Calculated properties

crystal; symmetry; case; experiment; theory; remark; result
TiNbWAl; F-43m, #216; neutral W_Nb defect, 32-atom cell; -; HSE06; -; DOS near E_F (about ±0.4 eV) 0.530 states/eV per atom
TiCoGe; P6_3mc, #186; (10-10)-oriented surface, 6.9 Å film; -; PET-OMat-S (machine-learned potential); -; surface formation energy 2.14 J m⁻²
LaTaSi3; -; slab model of the (11-20) surface, about 9 Å thick (on the ordered crystal's own axes), with Sn for the outermost Si; -; HSE06; -; workfunction 4.19 eV
beta-CuCNS; R3m; -; optical gap 3.6 eV (β, p-type, absorption edge at 345 nm, diffuse reflectance); r2SCAN0; -; "computed largest eigenvalue gap in the neighborhood of the Fermi level 4.453 eV; computed energy gap between occupied and unoccupied states 4.453 eV"
Er4Co4B3C; Fmmm, #69; -; -; HSE06; -; "DOS near E_F (about ±0.4 eV) 0.305 states/eV per atom; near-E_F spin polarization 28.68 %; largest on-site spin moment 2.951 Bohr magnetons"
MgTiPt6; P4/mmm, #123; W_Ti defect, 1 in 4; -; SOGGA; -; DOS near E_F (about ±0.4 eV) 0.519 states/eV per atom
Hf2Ni12Si7; P-3, #147; As_Si defect (6-fold site), 1 in 14; -; HISS; doubtful: the average over energy may be far from the value at the Fermi level itself, and can even change the other way; DOS near E_F (about ±0.4 eV) 0.347 states/eV per atom
ZrV2SnSe8; C2, #5; 2D form, 2 layers; -; HSE06+D3(BJ); -; E_vac − E_CBM 5.35 eV